formula & space group & case & theory & ΔH$_{f}$ [eV/atom] \\
\hline
GaSbO$_{4}$ & I4$_{1}$md, no. 109 & - & r2SCAN+rVV10 & -1.9 \\
LaCr$_{3}$As$_{3}$ & Pnma, no. 62 & - & r2SCAN+rVV10 & -0.6 \\
Cu$_{2}$RuO$_{5}$ & P$\bar{1}$, no. 2 & - & r2SCAN & -0.8 \\
Na$_{2}$HfGeO$_{5}$ & Pna2$_{1}$, no. 33 & spin polarization neglected & r2SCAN & -2.5 \\
Zr$_{2}$AlSb$_{2}$ & P4/nmm, no. 129 & - & r2SCAN+rVV10 & -0.6 \\
KLaTaMoO$_{6}$ & P1, no. 1 & - & r2SCAN & -2.8 \\
Ti$_{4}$O$_{3}$N$_{2}$ & P3, no. 143 & - & r2SCAN & -2.6 \\
NiRh$_{2}$Sb$_{3}$ & P$\bar{6}$m2, no. 187 & - & r2SCAN+rVV10 & -0.4 \\